First-principles data

Crystal; System; Method; Remark; Spontaneous polarization normal to (0001) (counted from the layered hexagonal structure) [μC/cm²]
bulk wurtzite Al0.67Sc0.33N; ordered alloy with zigzag chains of the rarer cation, at -1% biaxial strain in its (0001) plane; r²SCAN+rVV10; not checked against measurements; 113.1